Calculated properties

the study of doping limits (r2SCAN+rVV10, against HSE06's band edges) run on ilmenite BiNaO3 finished: p-type pinning energy relative to the VBM = 1.98 eV, n-type doping limit (E_CBM − EF) = -1.47 eV
r2SCAN+rVV10 run on As4Ga5Sb (space group P21, no. 4) finished: V/N = 23.6 Å3/atom